Simulation summary

Q: What does transition-state theory on r2SCAN+rVV10 (no better than guessing on published processes) give for the initial uptake of HfCl4 after the inhibitor acetic acid (100 Pa; a full layer wherever it stays) on bare Cu(111) surface relative to amorphous Al<sub>2</sub>O<sub>3</sub> with 7.2 OH nm⁻² (precursor supplied at 10 Pa) (remark: this method missed its lab check on sticking probabilities; first steps on ideal surfaces, not a film's selectivity; one patch of a glass that a learned potential made; the slab has a lower form; this approach missed its lab check on selectivity; uptake on Al2O3 is rough; uptake on Cu(111) is rough)?
A: The log10 of the ratio of the uptake rate on Cu(111) to that on Al<sub>2</sub>O<sub>3</sub> at 150 °C is 0.0.